alpha-Si3N4 (P31c), Cr on Si's site, on the 6c site with 4 N neighbours at a mean 1.74 Å by DFT-r2SCAN → closest chromium–nitrogen distance, charge state +2 1.73 Å, displacement of Cr from the lattice site in charge state +2 0.03 Å, closest chromium–nitrogen distance, charge state 0 1.81 Å, displacement of Cr from the lattice site in charge state 0 0.17 Å, closest chromium–nitrogen distance, charge state -1 1.87 Å, displacement of Cr from the lattice site in charge state -1 0.22 Å
SiClCH3(ads) → SiCH3(ads) + Cl(ads) on the Ru(0001) surface by harmonic transition-state theory on r2SCAN+rVV10//rev-vdW-DF2 (remark: the same calculation in rev-vdW-DF2 missed its lab check on barriers) → log10(k1/s⁻¹), forward step, T = 200 °C 12.3, log10(k1/s⁻¹), forward step, T = 300 °C 12.3, log10(k1/s⁻¹), forward step, T = 400 °C 12.3, log10 of the site-normalized backward rate constant in s⁻¹ at unit coverages, 300 °C 4.9